Simulation summary

reaction Mo((CH3)3CN)Cl* → Mo((CH3)3CN)* + Cl* on Mo(110)
functional: harmonic transition-state theory on RPBE//rev-vdW-DF2
remark: a bond is so stretched that an adsorbate may be little more than its pieces; a ligand is bound by another atom than usual
log10 of the backward rate constant in s⁻¹ (300 °C, per site at unit coverages): 7.6